Calculated properties

Within DFT (r2SCAN), AlGe3O8 (space group No. 71) is found to have a root mean square Fermi velocity of 2.10 10⁵ m/s, a ħω_p,a of 1.98 eV, an ωp (E ∥ b) of 1.95 eV and a c-axis plasma energy ħω_p of 1.93 eV.
SbTe3Y4 (space group No. 221) was studied in DFT (r2SCAN), where its root mean square Fermi velocity equals 7.42 10⁵ m/s, its ħω_p,a equals 4.93 eV, its ωp (E ∥ b) equals 4.93 eV and its c-axis plasma energy ħω_p equals 4.93 eV.
Ta3Te4 (space group No. 176) was studied in DFT (r2SCAN), where its root mean square Fermi velocity equals 2.98 10⁵ m/s, its ħω_p,a equals 0.68 eV, its ωp (E ∥ b) equals 0.68 eV, its c-axis plasma energy ħω_p equals 3.25 eV and its r2SCAN plasma frequency anisotropy ωp,max/ωp,mid equals 4.8.
RuAs (space group Pnma) was studied in DFT (r2SCAN), where its root mean square Fermi velocity equals 3.49 10⁵ m/s.